NiPtSi<sub>2</sub> (Pmn2<sub>1</sub>) (ε<sub>biax</sub> = -3% in the (001) plane) was studied in PET-MAD-S 1.6 (machine-learned potential), where its volume equals 13.2 Å³ per atom.
Al<sub>7</sub>As<sub>6</sub>Ga<sub>2</sub>P<sub>3</sub> (Cm) (-1.5% uniaxial strain parallel to [100]) was studied in GGA-PBEsol, where its volume equals 21.8 Å³ per atom.
VMn2Hf (Fm-3m) was studied in MACE-MPA-0 (machine-learned potential), where its volume equals 13.7 Å³ per atom.
Within GGA-PBEsol, LaO<sub>3</sub>Y (P-3m1) is found to have a volume of 14.6 Å³ per atom.